Calculated properties

gallium nitride, Ca atom occupying a Ga lattice site neighboring a N-site vacancy, charge +1, spin 1/2, about Cs symmetry, nucleus: Ga with 4 N at 1.92 to 1.99 Å, 5.31 Å from the atom with the most spin, mean of 2 alike
functional: DD-PBE0 on HSE06 geometries
nuclear quadrupole coupling constant (NQCC) of gallium-69: 17.6 MHz
spin density integrated over the atom's Voronoi cell: 0.004 electrons